CSe2 [Pa-3], at 0.5 GPa / r2SCAN+D3(BJ) / ΔH relative to Cmce 8.280 meV per atom